| compound | space group | theory | remark | energy of mixing from YInS3 and LaInS3 in the Pnma structure [meV/atom] |
|---|---|---|---|---|
| La3YIn4S12 | Pm | hybrid DFT (HSE06) | doubtful: it includes the strain energy of another functional's geometry | 2.986 |